Calculated properties

single Mo adatom on the Mo_0.75Sb_0.25 surface alloy on Mo(110) (alloyed in the top layer only)
functional: r2SCAN+rVV10
remark: the added element's arrangement is assumed
d_min(adatom–Mo) at the lowest-energy adsorption site: 2.38 Å
vertical distance above the outermost atom of the clean surface, at the minimum-energy site: 1.26 Å
QTAIM (Bader) charge at the minimum-energy site: -0.02 e
absolute Hirshfeld spin moment of the adatom at its most stable site: 0.00 Bohr magnetons